crystal, symmetry, case, theory, remark, direct multiphonon capture cross-section at 300 K (electron capture at charge -1) [cm²]
IGZO, "P2/m, #10", "pair made of interstitial O and Ga-site Al (O(i)–Al(Ga)), with its cations ordered, net spin 1 μB at charge -1 and 0 μB at charge -2, in a metastable form at charge -2", DD-r²SCAN + one-dimensional multiphonon theory with HSE06 coupling, "one charge is never the lowest (negative U); the pair isn't bound at some charges; one vibration describes it poorly; such values missed their lab check badly, and real capture can be far faster", 1.4e-18